Computed values

MACE-MPA-0 (machine-learned potential) gives Nb2SSe2Te (space group No. 156) (P3m1 configuration, 31% heteroatomic pairs) (remark: doubtful: it includes the strain energy of another functional's geometry) a total energy minus that of the P3m1 configuration in which 8% of pairs are unlike of -1.032 meV/atom.